{"compound": "Hf3Si3N8", "space_group": "Pm", "method": "PET-OMat-S (machine-learned potential)", "average volume per atom [Å^3/atom]": 13.5}
{"compound": "PtPdGeSi", "space_group": "Pmc21", "system": "-0.8% uniaxial strain along [001]", "method": "r²SCAN", "average volume per atom [Å^3/atom]": 15.6}